Computed values

Within rev-vdW-DF2, Si(CH3)(OC(CH3)(CHC(CH3)(O)))/Cu(111) is found to have a total net Bader charge summed over the adsorbate atoms of 0.06 e, a work function change upon adsorption at one adsorbate per 0.9 nm² of -1.11 eV and an upper end of the adsorbate's harmonic vibrational spectrum of 3070 cm⁻¹. Within r²SCAN, a neutral C vacancy in TaC in Fm-3m (remark: not checked against measurements) is found to have a formation energy with μC = μC(diamond) of 0.63 eV. Within HSE, an O-vacancy defect with H and F added, near the a-Al2O3/a-InGaZnO4 heterointerface (0.4 Å deep in a-Al2O3, measured from interface 2) (remark: one site in one model) is found to have a net spin magnetic moment in charge state +1 of 1 μB and a Hirshfeld spin population of the most spin-polarized atom, In, charge state +1 of 0.33 μB. The Cd(Ta) defect in θ-TaN was studied in GGA-PBEsol (remark: not checked against measurements), where its formation energy change ΔE_form for a -1.5% hydrostatic change in cell volume equals 116 meV, its formation energy change ΔE_form for a +1.5% hydrostatic change in cell volume equals -121 meV, its change in defect formation energy at -2% biaxial strain in the (001) plane equals 366 meV, its change in defect formation energy at +2% biaxial strain in the (001) plane equals -421 meV, its formation energy relative to the unstrained crystal at -1% strain under [100] uniaxial stress equals 75 meV and its formation energy relative to the unstrained crystal at +1% strain under [100] uniaxial stress equals -65 meV. An O atom (bonded to 1 In, 1 Ga and 1 Zn; 3.39 Å from the defect) at interstitial H (charge -1; as a hydroxyl; nearest metals Ga at 2.2 Å, Ga at 2.5 Å, Ga at 2.7 Å, Zn at 2.8 Å and In at 3.0 Å) in amorphous InGaZnO4 (a-InGaZnO4) was studied in LAK on r²SCAN geometries (remark: such values missed their lab check; a learned potential made the glass; metals trap two of the electrons, and in HSE06 such forms are almost never as stable as charge +1; includes a lasting rearrangement of the glass; the sign means little, as η is near 1), where its ¹⁷O QCC (C_Q) equals -2.58 MHz. A surface O atom (bonded to 3 Al; accepting an H bond from O; 2.9 Å below the adsorbate-free surface's top heavy atom) beside intact adsorbed SiHCl3 on amorphous Al2O3 with 7.2 OH groups/nm² (surface coverage 0.90 nm⁻²) was studied in r²SCAN on r²SCAN+rVV10 geometries (remark: one small patch, and a learned potential made the glass; the surface is metastable, as it has a lower form; at best metastable, as a reacted form is lower; a bond of the surface opens), where its ground-state q_Bader(O) equals -1.63 e and its O Bader charge (core-hole state, incl. hole charge) equals -0.94 e. the gas-phase reaction Si(OiPr)4 + H2S → Si(OiPr)3(SH) + iPrOH was studied in PBE0-D3(BJ) (remark: not checked against measurements), where its enthalpy of reaction at 298 K equals 50.7 kJ/mol and its entropy change of the reaction at 298 K and 1 bar equals 46 J/(mol K). Within GGA-PBEsol, the band of the As-S stretch of S bonded to As and two Ga (mixed with the symmetric Ga-S stretch of S bonded to As and two Ga; one mode per cell) on GaAs(100)-(2×2), ending in As-S pairs (lateral cell size 1.3 nm²) is found to have an average length of the stretching bonds of 2.343 Å. Within PBEsol + Landauer transport, the (338)[1-10] symmetric tilt grain boundary in C11b MoSi2 (remark: the same calculation in r2SCAN missed its lab check on pure metals' clean boundaries; sensitive to the cell, as the crystal has few channels) is found to have a specific resistance of 4.91 fΩ m², a mean electron reflection probability of 42.4 % and a Landauer conductance per unit cross-sectional area of 0.08625 ×10¹⁵ S/m². A C atom (in C8H24N4Ta; bonded to 3 H and N; one of 8 alike) of reacted Ta(NMe2)5 (split into C8H24N4Ta (on O) and C2H6N (on Si)) on amorphous SiO2 after drying, with 1.4 free OH/nm² and exposed, strained Si centers (surface coverage 0.69 nm⁻²) was studied in r²SCAN on r²SCAN+rVV10 geometries (remark: one small patch, and a learned potential made the glass; the surface is metastable, as it has a lower form; other products may be lower), where its ground-state q_Bader(C) equals 0.35 e, its C Bader charge (core-hole state, incl. hole charge) equals -0.77 e, its extra electrons in the adsorbate's Bader volumes with the core hole relative to the ground state (overestimate of charge transfer) equals 0.09 and its CLS_max − CLS_min for C 1s over like atoms (initial state) equals 0.74 eV. Within r²SCAN+rVV10, cleavage on the (10-10) plane of C in P63/mmc (graphitic structure, a cut that shares one atomic plane's atoms between the two sides) (remark: r2SCAN probably overstates the clean faces' magnetism; this cut was chosen for its relaxed work, and a flat one may break fewer bonds) is found to have an unrelaxed E_sep (opening δ = 0.15 Å) of 0.675 J/m2, an unrelaxed E_sep (opening δ = 0.3 Å) of 2.110 J/m2, an unrelaxed E_sep (opening δ = 0.45 Å) of 3.777 J/m2, an unrelaxed E_sep (opening δ = 0.6 Å) of 5.426 J/m2, an unrelaxed E_sep (opening δ = 0.8 Å) of 7.397 J/m2 and an unrelaxed E_sep (opening δ = 1.05 Å) of 9.327 J/m2. Within RPBE//rev-vdW-DF2, *SiFI2 → *SiI2 + *F on TaSi2(10-12) (Si-terminated) (remark: not checked against measurements) is found to have a ΔE of reaction with adsorbates at infinite separation of 0.16 eV. 4-atom In nucleus on H-terminated Si(111) (1 H per top Si) (lowest-energy 3D or upright configuration) was studied in r²SCAN+rVV10, where its min. d(In–In), intracluster equals 2.92 Å, its shortest distance to a surface H atom equals 2.47 Å, its net atomic charge summed over the cluster, Bader method equals 0.50 e, its Σm_Hirshfeld over the cluster atoms (spin only) equals 1.7 μB and its adhesion energy from a single-point free-cluster reference at the supported geometry (positive if bound) equals 1.02 eV. The Cl(Sc) defect in cubic Al3Sc in Pm-3m was studied in r²SCAN + defect scattering theory (remark: not checked against measurements), where its residual resistivity per atomic percent in the dilute limit equals 11.2 μΩ cm per at.%. Within r²SCAN-D4//ωB97X-D3(BJ), the gas-phase ion-pair formation e⁻ + Sr(allyl)2 → Sr(allyl)⁺ + allyl⁻ + e⁻ (remark: not checked against measurements) is found to have a 0 K thermochemical limit for the reaction of 6.85 eV. The reaction SiH2(g) + H* → SiH3* (insertion in a surface bond) at a surface Si atom on H-covered Si(001)-2×1, with one P atom just under the site (2.36 nm² cell) was studied in rev-vdW-DF2//r²SCAN+rVV10 (remark: not checked against measurements; a structure isn't fully relaxed), where its reaction energy from separated reactants to product equals -2.74 eV. The W(i) defect in hexagonal ZrB2 in P6/mmm was studied in PBEsol on r²SCAN geometries (remark: not checked against measurements; may not be converged with the cell's size; it pushes an atom of B off its site), where its dissolution energy of W, referenced to bulk W equals 12.79 eV. Within r²SCAN, the (21-30) 180° domain wall in wurtzite ZnO (IDB* model, kink interval 2½ cells, step mechanism: kink motion, biaxial strain (in the plane perpendicular to the polarization axis): +3%) (remark: not checked against measurements) is found to have a wall energy of 150.1 mJ/m², a domain-wall sideways-motion barrier per unit area (entire wall advancing one step) of 54.4 mJ/m² and a polarisation change across the domain wall of 144.0 μC/cm2. The Hg(Mg) defect in MgO (most stable geometry for each charge state) was studied in DD-r²SCAN (remark: not checked against measurements), where its defect relaxation volume in charge state +1 at EF = E_VBM equals 10.4 Å^3 and its defect relaxation volume in charge state +1 at EF = E_CBM equals 20.7 Å^3. Within PBE0-D3(BJ)//ωB97X-D3(BJ), the gas-phase DEA reaction CoCl(CO) + e⁻ → Co(CO) + Cl⁻ (remark: not checked against measurements) is found to have a 0 K thermochemical limit for the reaction of 1.22 eV. The N(i)–H(i) pair in baddeleyite-type HfO2 (charge +2, C1 symmetry, local vibrational mode: the highest of 4, mainly a stretch of N-H) was studied in r²SCAN (remark: the structure may be metastable in r2SCAN), where its ν_anh(0→1) of the uncoupled mode equals 3079 cm⁻¹, its anharmonic v = 0 → 2 transition wavenumber equals 5992 cm⁻¹, its ν_anh(0→1) with D replacing H equals 2288 cm⁻¹, its anharmonicity-corrected H/D isotopic wavenumber ratio equals 1.346 and its percentage change in wavenumber from harmonic to anharmonic equals -5.1 %. P in place of one Si atom 4.5 Å below the Si-terminated CoSi2(111) surface was studied in BEEF-vdW on rescaled rev-vdW-DF2 geometries (remark: the same calculation in rev-vdW-DF2 missed its lab check on pure metals; the thin clean slab is slightly more stable with its upper planes slid), where its substitutional impurity formation energy (μ_P set by gaseous PH3 minus 3/2 H2, μ_Si by bulk solid Si) equals -0.05 eV and its segregation energy E_seg with respect to the same type of site at a depth of 6.1 Å (negative if this site is favoured) equals 0.01 eV. the elementary step N2H4* + Cl* ⟶ NH2NH* + HCl* on Cl-precovered Rh(111) at 4.0 Cl per nm² (simulation cell of 1.01 nm² in the surface plane) was studied in harmonic transition-state theory on RPBE//rev-vdW-DF2, where its log10 of the site-normalized forward rate constant in s⁻¹ at unit coverages, 200 °C equals 2.9, its log10 of the site-normalized forward rate constant in s⁻¹ at unit coverages, 300 °C equals 4.9 and its log10 of the site-normalized forward rate constant in s⁻¹ at unit coverages, 400 °C equals 6.3. An O atom (bonded to C; one of 3 alike) of gaseous tricarbonyl(nitrosyl)cobalt (Co(CO)3(NO)) (single molecule in vacuum) was studied in RPBE ΔSCF on r²SCAN+rVV10 geometries, where its O 1s ionization potential (IP, relative to vacuum, aligned to one experimental line) equals 539.86 eV and its ΔEB(O 1s) relative to O bound to 2 H in H2O(g) equals -0.04 eV.